First-principles data

monoclinic BaSr<sub>2</sub>NiO<sub>4</sub> (C2/c), at 5 GPa | PBEsol+DMFT | largest paramagnetic-state d-shell local moment at long times 1.864 Bohr magnetons | instantaneous d-shell moment (maximum over sites) 1.910 Bohr magnetons